Task: estimate the ωB97M-V//PBE0-D3(BJ) result for the gas-phase reaction Sn(NH2)2(NMe2)2 → Sn(NH2)(NMe2)2 + NH2 (remark: not checked against measurements).
Answer: bond dissociation enthalpy at 298 K 299.9 kJ mol⁻¹, ΔGr at 298 K and 1 bar 251 kJ mol⁻¹, ΔGr at 500 K and 1 bar 216 kJ mol⁻¹ and ΔGr at 700 K and 1 bar 182 kJ mol⁻¹

Q: What does PBEsol ΔSCF on r2SCAN geometries give for Al_Y in cubic yttrium oxide (charge 0, on the Y site with 6 O at 2.25 to 2.33 Å, atom: Y with 6 O at 2.22 to 2.45 Å, 3.9 Å from the defect) (remark: such values missed their lab check, which had only other elements)?
A: The yttrium 3d core-electron binding energy minus its value at the same site in the defect-free lattice is 0.27 eV and the Y 3d core-level shift with respect to the site-averaged pristine bulk value is 0.25 eV.

Q: What does PBE0-D3(BJ) give for the gas-phase reaction Al(CH3CH(CH2)CH3)2Cl → AlH(CH3CH(CH2)CH3)Cl + CH3C(CH2)CH3 (remark: the same calculation in ωB97M-V missed its lab check)?
A: The ΔH_298K of reaction is 119.3 kJ mol⁻¹ and the reaction entropy ΔS at T = 298 K and p = 1 bar is 179 J/(mol K).

Task: estimate the r2SCAN+rVV10 on rev-vdW-DF2 geometries result for an ordered monolayer of the phosphonic acid C12H11O3P (R-PO(OH)2 → RPO3H* + H*, R = biphenyl-4-yl, H* on a surface anion) on adsorbate-free monoclinic HfO₂(1̄11) surface (areal density 2.29 nm⁻², 1-molecule supercell) (remark: this kind of calculation missed its lab check; such changes were mostly too negative).
Answer: surface-dipole contribution to the work function change on coating (vacuum-level step, no band bending) -0.97 eV

Task: estimate the DFT (r2SCAN) result for a Ga atom (bonded to 4 O; 2.98 Å from the defect) at interstitial H (charge -1; as a hydroxyl; nearest metals Zn at 2.4 Å, In at 2.7 Å, Ga at 2.7 Å, Zn at 2.7 Å and In at 2.8 Å) in amorphous mixed oxide of indium, gallium and zinc in the atomic proportions 1:3:2 (remark: not checked against measurements; a learned potential made the glass; metals trap two of the electrons, and in HSE06 such forms are almost never as stable as charge +1; includes a lasting rearrangement of the glass; without the cell's charged background, about 0.2 eV higher per unit of positive charge; with the core hole its sign may differ).
Answer: Ga 1s binding energy shift without final-state effects, relative to the Ga average in the defect-free film -0.31 eV and initial-state Ga 1s core-level binding energy shift relative to the same atom in the defect-free structure -0.10 eV

Task: estimate the rev-vdW-DF2//r2SCAN+rVV10 result for the reaction [C2H3O2]* + Mo(CO)6 → [C2H3O2]Mo(CO)5* + CO at a full inhibitor layer of acetic acid (bound by AcOH + OH* → C2H3O2* + H2O; 3.4 per nm²) on amorphous SiO₂ with 4.1 OH/nm² (surface cell area 1.45 nm²) (remark: not checked against measurements; from a constrained structure, not a true saddle; one patch of a glass that a learned potential made; the slab has a lower form).
Answer: transition-state energy referenced to the reactants at infinite separation 0.84 eV and activation barrier from the adsorbed state 1.39 eV

Q: What does hybrid DFT (HSE06) give for free-standing monolayer WSe2 (2H) under 4% biaxial tension (remark: such values missed their lab check)?
A: The EV relative to E_vac is -5.59 eV.

Q: What does HSE06 on r2SCAN geometries give for a Zn atom (bonded to 4 O; 3.50 Å from the defect) at an O vacancy holding one H (charge -1; as H on metal; the missing O was bonded to 3 Ga; nearest metals Ga at 1.9 Å, Ga at 2.4 Å, Ga at 2.5 Å, Ga at 2.7 Å and Zn at 3.4 Å) in a-InGaZnO₄ (cooling rate 3 K/ps) (remark: such values missed their lab check; a learned potential made the glass; it may ionize in a larger cell; metals trap two of the electrons, and in HSE06 such forms are almost never as stable as charge +1)?
A: The ⁶⁷Zn C_Q is 29.8 MHz.

Task: estimate the HSE06 on r2SCAN+rVV10 geometries result for Al-doped m-HfO₂ (P21/c), 6.25 cat% Al, with 1.56% compensating O vacancies (epitaxially strained to the (111) plane of the polar phase at -2% biaxial strain, in its own lowest-energy orientation, single Hf₃₀Al₂O₆₃ SQS) (remark: not checked against measurements; the monoclinic phase is strongly distorted).
Answer: calculated bandgap (counting any defect levels) 5.63 eV

Task: estimate the LAK with a full core hole on r2SCAN geometries result for an O atom (of a hydroxyl; neighbours Zn at 1.94 Å (which has 4 O), In at 2.06 Å (5 O); H at 0.979 Å; 0.98 Å from the defect) at interstitial H (charge +1; as a hydroxyl; nearest metals Zn at 2.5 Å, Zn at 2.5 Å, Zn at 2.5 Å, In at 2.6 Å and In at 2.7 Å) in amorphous mixed oxide of indium, gallium and zinc in the atomic proportions 2:1:2 (1 eV broadening applied, energy calibrant: measured ZnO peak) (remark: not checked against measurements; a learned potential made the glass; the structure isn't a minimum in HSE06).
Answer: maximum cross-section σ_max of the 1st of 3 O K-edge absorption peaks 1.11 Mb, absolute height of the 2nd of 3 peaks in the oxygen K-edge absorption spectrum 0.97 Mb and O K-edge XANES intensity at the top of peak 3 of 3 (as a cross section) 0.68 Mb

Task: estimate the PBEsol + Boltzmann transport with a constant relaxation time result for ZrPtGa in P6̄2c, hexagonal (after r2SCAN structural relaxation) (remark: the same calculation in r2SCAN missed its lab check on Hall coefficients for a constant mean free path; so anisotropic that a polycrystal's value can lie far from the mean).
Answer: 295 K ordinary Hall coeff. (low field, B along a, − for electrons, + for holes) -9.52 ×10⁻¹⁰ m³/C, weak-field ordinary Hall constant at 295 K for a c-axis field (positive if hole-like) 0.724 ×10⁻¹⁰ m³/C and direction-averaged initial slope dρ_H/dB of the ordinary Hall resistivity at 295 K (negative if electron-like) -6.10 ×10⁻¹⁰ m³/C

Task: estimate the rev-vdW-DF2 result for niobium diphosphide in C2/m, monoclinic.
Answer: minimum Nb-Nb distance 2.978 angstrom, closest Nb-P contact 2.577 angstrom and minimum P-P distance 2.213 angstrom

Task: estimate the scalar-relativistic r2SCAN result for an isolated Cl⁰–Se⁰ atom pair (lowest-lying electronic state obtained).
Answer: energy of the second-lowest electron configuration found relative to the lowest at r = 0.7 Å 0.59 eV and energy of the second-lowest electron configuration found relative to the lowest at r = 0.8 Å 0.04 eV

Task: estimate the RPBE ΔSCF on r2SCAN+rVV10 geometries result for a Cl atom (in Cl2W; bonded to W) of reacted WCl5 (split into Cl2W (on Co and Si), 2 × Cl (on Si) and Cl (on Co and Si)) on CoSi₂(111) without adsorbates, its outer trilayer consisting of one Co plane between two Si planes (surface concentration Γ = 0.91 nm⁻²) (remark: not checked against measurements; other products may be lower).
Answer: Cl 2p3/2 binding energy plus the adsorbate-free surface's work function minus the 2p3/2 binding energy of Cl bonded to H in gaseous HCl -4.29 eV

Q: What does DFT (LDA) give for a (100) superlattice of rutile TiO2 and SnO2 (3 and 1 cation planes in turn, stress-free, space group P2/m, the ideal rutile cell's axes) (remark: the same calculation in r2SCAN+rVV10 missed its lab check; functionals disagree on whether it's polar; undoped rutile TiO2 comes out much too soft)?
A: The soft-mode wavenumber along a is 214 cm⁻¹, the frequency of the b-polarised soft phonon is 195 cm⁻¹, the soft TO mode frequency for E ∥ c is 33 cm⁻¹, the fractional soft-mode contribution to ε_ion along a is 0.57, the fractional soft-mode contribution to ε_ion along b is 0.78 and the soft-mode fraction of the ionic dielectric tensor component ε_ion,cc is 0.97.

Task: estimate the RPBE result for interstitial O in a bcc W Σ27 (1 4̄ 1)/(1̄1 4̄ 5) asymmetric GB with 35.4° misorientation (site ranked 46 of 88 by stability with a machine-learned interatomic potential (1 = most stable), 0.78 solute atoms/nm²) (remark: not checked against measurements; it moved off that site as it relaxed).
Answer: ΔE_seg (reference: solute at its most stable site in bulk W, negative = favourable) -2.06 eV

Task: estimate the HSE06-D3(BJ)//r2SCAN+rVV10 result for the reaction O-H* + Sn(tBu)(NMe2)3 → O-Sn(tBu)(NMe2)2* + HNMe2 (first ligand exchange) on wurtzite-phase ZnO(0001) ALD starting surface with 5.6 bridging hydroxyls (OH) per nm² (1.08 nm² supercell) (remark: r2SCAN+rVV10 missed its lab check on barriers; the polar slab has an unscreened field).
Answer: activation energy from the adsorbed state 0.17 eV, apparent barrier referenced to separated reactants -1.74 eV, energy barrier of the reverse surface reaction, from adsorbed products 0.69 eV and overall activation energy, largest rise from any state to a later one, with desorption included 0.44 eV

Task: estimate the optB88-vdW on rev-vdW-DF2 geometries result for an ordered monolayer of the alkyne C20H38 (R-C≡CH → RCC* + ½ H2, R = octadecyl) on bare Cu(111) (5.21 molecules per nm², 2 per cell) (remark: not checked against measurements).
Answer: reaction energy per molecule relative to the uncoated surface and gas-phase molecules (negative = favorable) -2.70 eV

Q: What does RPBE give for MeNH2 adsorbed on Ru(0001), with a quarter layer of O in hcp hollows (2×2) (undissociated, 0.99 molecules/nm²)?
A: The shortest N-Ru bond length between adsorbate and surface is 2.29 angstrom.

Task: estimate the rev-vdW-DF2//PBE0-D3(BJ) result for the gas-phase reaction Al(N(CH3)2)2(Me-amd) → Al(CH3NC(CH2)NCH3)(N(CH3)2) + HN(CH3)2 (Me-amd: N,N'-dimethylacetamidinate) (remark: not checked against measurements).
Answer: ΔH_298K of reaction 214.6 kJ mol⁻¹

Q: What does r2SCAN on HSE06 geometries give for the V_Si–Sn_Si complex in silicon (charge -1, spin 1/2, about C2h symmetry, nucleus: Sn with 6 Si at 2.81 to 2.84 Å, part of the defect, 2.84 Å from the atom with the most spin) (remark: sensitive to the k-mesh)?
A: The spin-up minus spin-down electron count in the atom's Voronoi cell is -0.013 electrons.

Task: estimate the transition-state theory with Eckart tunneling on r2SCAN-D4//ωB97X-D3(BJ) result for the gas-phase silylation Ru(C2H5)Cp(CO)2 + SiH4 → Ru(SiH3)Cp(CO)2 + C2H6 (remark: not checked against measurements; part of the path wasn't followed, so the barrier may be higher).
Answer: log₁₀ of the rate coefficient in cm³ molecule⁻¹ s⁻¹ at 100 °C in the high-pressure limit -32.5, log₁₀ of the rate coefficient in cm³ molecule⁻¹ s⁻¹ at 200 °C in the high-pressure limit -28.4, log₁₀ of the rate coefficient in cm³ molecule⁻¹ s⁻¹ at 300 °C in the high-pressure limit -25.7 and log₁₀ of the rate coefficient in cm³ molecule⁻¹ s⁻¹ at 400 °C in the high-pressure limit -23.7

Task: estimate the r2SCAN-D4//ωB97X-D3(BJ) result for the fragmentation of an isolated Rh(PF₃)₄ molecule into Rh(PF₃)₃⁻ and PF₃ upon electron attachment (remark: not checked against measurements).
Answer: Eth (thermochemical, 0 K) -1.73 eV

Task: estimate the DFT (r2SCAN) result for the Oᵢ–Hᵢ complex in 4H-silicon carbide in P6₃mc, hexagonal (4H polytype, charge +1, Cs symmetry, local vibrational mode: the highest of 7, mainly a stretch of C-H).
Answer: proportion of the vibrational mode's kinetic energy localised on the hydrogen of the defect 0.93, mode KE fraction on one C (1.09 Å from defect H) 0.07 and polar angle θ of the displacement relative to c (defect H) 40 deg